tetragonal Mn₄Pt₃Ni (space group P4/mmm) by MACE-MPA-0 (machine-learned potential) (remark: without LO-TO splitting) -> maximum zone-center phonon frequency (no LO-TO splitting) 251 cm^-1